[r2SCAN molecular dynamics] (2×1)-reconstructed silicon (100) surface with one bromine atom bonded to each dimer atom, recoil ejection of SiBr from the surface, kick along the outward normal to the group SiBr as a whole, which has 3 Si-Si bonds to the surface and whose Si lies 2.10 Å below the highest atom, 1.18 nm² cell at 0 K, one trajectory after a recoil of 17.36 eV: magnetisation integrated within the SiBr group's atomic spheres at t = 77.09 fs = 0.22 μB, magnetisation integrated within the SiBr group's atomic spheres at t = 90.5 fs = 0.23 μB, magnetisation integrated within the SiBr group's atomic spheres at t = 103.54 fs = 0.27 μB